1. Sr3NiPtO6 [No. 167]: r2SCAN+U elastic compliance sum S11 + S12 at 0 K 4.19 1/TPa, elastic compliance S13 at 0 K -1.16 1/TPa, elastic compliance S33 at 0 K 4.74 1/TPa
2. Cr2AlC [R3m]: r2SCAN elastic compliance sum S11 + S12 at 0 K 2.82 1/TPa, elastic compliance S13 at 0 K -0.65 1/TPa, elastic compliance S33 at 0 K 3.34 1/TPa
3. CdInPS [No. 160]: r2SCAN+rVV10 elastic compliance sum S11 + S12 at 0 K 8.12 1/TPa, elastic compliance S13 at 0 K -3.01 1/TPa, elastic compliance S33 at 0 K 11.1 1/TPa
4. BaSiO3 [No. 19]: r2SCAN elastic compliance S11 at 0 K 9.48 1/TPa, elastic compliance S22 at 0 K 12.4 1/TPa, elastic compliance S33 at 0 K 15.2 1/TPa, elastic compliance S12 at 0 K -3.38 1/TPa, elastic compliance S13 at 0 K -2.11 1/TPa, elastic compliance S23 at 0 K -4.47 1/TPa
5. dolomite-type SrSn(BO3)2 [R-3]: r2SCAN elastic compliance sum S11 + S12 at 0 K 4.21 1/TPa, elastic compliance S13 at 0 K -2.67 1/TPa, elastic compliance S33 at 0 K 11.6 1/TPa
6. Ba2S3 [I41md]: r2SCAN+rVV10 elastic compliance sum S11 + S12 at 0 K 18.7 1/TPa, elastic compliance S13 at 0 K -6.88 1/TPa, elastic compliance S33 at 0 K 16.9 1/TPa
7. Ru [No. 194]: r2SCAN elastic compliance sum S11 + S12 at 0 K 1.42 1/TPa, elastic compliance S13 at 0 K -0.38 1/TPa, elastic compliance S33 at 0 K 1.73 1/TPa
8. BaSr2O3 [P-3m1]: r2SCAN elastic compliance sum S11 + S12 at 0 K 6.26 1/TPa, elastic compliance S13 at 0 K -2.21 1/TPa, elastic compliance S33 at 0 K 8.18 1/TPa
9. SrPtSb [P-6m2]: r2SCAN+rVV10 elastic compliance sum S11 + S12 at 0 K 5.09 1/TPa, elastic compliance S13 at 0 K -3.17 1/TPa, elastic compliance S33 at 0 K 19.5 1/TPa
10. hcp Ag: r2SCAN elastic compliance sum S11 + S12 at 0 K 6.08 1/TPa, elastic compliance S13 at 0 K -2.73 1/TPa, elastic compliance S33 at 0 K 8.73 1/TPa
11. Ti6C2N [No. 136]: r2SCAN elastic compliance sum S11 + S12 at 0 K 2.38 1/TPa, elastic compliance S13 at 0 K -0.61 1/TPa, elastic compliance S33 at 0 K 2.78 1/TPa
12. YSn2 [Cmcm]: r2SCAN elastic compliance S11 at 0 K 13.4 1/TPa, elastic compliance S22 at 0 K 15.9 1/TPa, elastic compliance S33 at 0 K 11.0 1/TPa, elastic compliance S12 at 0 K -4.65 1/TPa, elastic compliance S13 at 0 K -4.72 1/TPa, elastic compliance S23 at 0 K -2.39 1/TPa
13. Nb3Se4 [No. 176]: r2SCAN elastic compliance sum S11 + S12 at 0 K 9.40 1/TPa, elastic compliance S13 at 0 K -3.36 1/TPa, elastic compliance S33 at 0 K 8.37 1/TPa
14. W2SeS3 [P-6m2]: r2SCAN+rVV10 elastic compliance sum S11 + S12 at 0 K 3.44 1/TPa, elastic compliance S13 at 0 K -0.72 1/TPa, elastic compliance S33 at 0 K 21.4 1/TPa
15. Ba2In2O5 [No. 46]: r2SCAN elastic compliance S11 at 0 K 11.4 1/TPa, elastic compliance S22 at 0 K 10.2 1/TPa, elastic compliance S33 at 0 K 8.24 1/TPa, elastic compliance S12 at 0 K -5.39 1/TPa, elastic compliance S13 at 0 K -3.44 1/TPa, elastic compliance S23 at 0 K -1.13 1/TPa
16. Al8C3N4 [No. 166]: r2SCAN elastic compliance sum S11 + S12 at 0 K 2.25 1/TPa, elastic compliance S13 at 0 K -0.39 1/TPa, elastic compliance S33 at 0 K 2.63 1/TPa